Computed values

a single Ru atom adsorbed on the Cu(111) surface at 1/4 ML I coverage was studied in r2SCAN+rVV10 (remark: functionals disagree on its spin; the added element's arrangement is assumed), where its nearest-neighbor Cu distance at the saddle point of the minimum-barrier hop equals 2.44 Å, its h_TS of the easiest hop (zero at the clean surface's outermost atom) equals -0.19 Å, its Bader charge at the saddle point of the lowest-barrier hop equals 0.29 e and its absolute Hirshfeld spin moment of the adatom at the saddle point of the easiest hop equals 2.21 μB.